{"compound": "PdPt2SeS5", "system": "two-dimensional (2D) nanosheet", "method": "DFT (r2SCAN)", "remark": "doubtful: it includes the strain energy of another functional's geometry", "mixing enthalpy ΔH_mix with respect to Pt3SeS5 and Pd3SeS5 in the same 2D structure [meV/atom]": 0.171}